Computed values

Formula; Space group; Method; Reflection dip wavelength λ_dip [nm]; dip reflectance [%]
orthorhombic intermetallic Ba3NiSn4; Pmmn; DFT (r2SCAN); 620; 39
trigonal Ca3Rh2Pd2As4 (calcium rhodium palladium arsenide); P-3m1; DFT (r2SCAN); 700; 40
SrMgPd4Sb2; R-3m; DFT (r2SCAN); 660; 54
CaAgZn2Al2; P-3m1; DFT (r2SCAN); 420; 56